| Formula | Symmetry | System | Method | Calculated bandgap [eV] |
|---|---|---|---|---|
| Ge2N2O | Cmc21 | -2% uniaxial strain along [010] | BLYP | 2.09 |
| TlBiSe$_2$ | R3m | - | AM05+U | 0.33 |